First-principles data

| formula | space group | system | functional | remark | result |
|---|---|---|---|---|---|
| diamond cubic silicon | - | Mn at an interstitial site, charge +1, spin 2, about C3v symmetry, nucleus: Si with 4 Si at 2.34 to 2.35 Å, 4.81 Å from the atom with the most spin, mean of 3 alike | HSE | - | site spin magnetisation (Voronoi-cell integration) 0.012 electrons; atomic s spin population ρ_s (PAW sphere) 0.002 electrons; site-projected net spin of p character (PAW sphere) 0.005 electrons; d-orbital spin population in the atom's PAW sphere 0.001 electrons |
| beta-silicon nitride | - | substitutional P on the N site, charge -1, spin 1/2, on the N site with 3 Si at a mean 1.74 Å, about C1 symmetry, nucleus: Si with 4 N at 1.70 to 1.74 Å, 3.19 Å from the atom with the most spin | r2SCAN on HSE06 geometries | this charge is never the stable one | site spin magnetisation (Voronoi-cell integration) 0.035 electrons |
| 4H-SiC | P63mc | vacancy of C next to a vacancy of Si, 4H polytype, charge 0, spin 1, on the hexagonal site of Si and the quasi-cubic site of C, about Cs symmetry, nucleus: Si with 4 C at 1.83 to 1.91 Å, 1.83 Å from the atom with the most spin, mean of 2 alike, the 2nd highest in isotropic coupling's size of 3 such | PBEsol on HSE06 geometries | the ground state is unsure | site spin magnetisation (Voronoi-cell integration) 0.008 electrons |
| monoclinic hafnium oxide | - | Mo at an interstitial site, charge -3, spin 1/2, about C1 symmetry, nucleus: Hf with 7 O at 2.06 to 2.34 Å and 1 Mo at 2.73 Å, 2.73 Å from the atom with the most spin | DD-PBE0 on HSE06 geometries | this charge is never the stable one | site spin magnetisation (Voronoi-cell integration) 0.052 electrons |
| alpha-quartz silica | P3221 | substitutional Tc on the Si site, charge +2, spin 1/2, about C2 symmetry, nucleus: Si with 4 O at 1.60 to 1.64 Å, 4.39 Å from the atom with the most spin, mean of 2 alike | DD-PBE0 on HSE06 geometries | - | site spin magnetisation (Voronoi-cell integration) 0.000 electrons |